First-principles data

3C-SiC, vanadium incorporated on the silicon sublattice, 3C polytype, charge 0, spin 1/2, about D2d symmetry, nucleus: C with 4 Si at 1.88 to 1.89 Å, 4.75 Å from the atom with the most spin, mean of 4 alike / r2SCAN on HSE06 geometries (remark: in a test radical the isotropic part was over 25% off the all-electron value) / isotropic ¹³C hyperfine coupling constant: -1.14 MHz / b(¹³C) (where A∥ = a + 2b): -0.13 MHz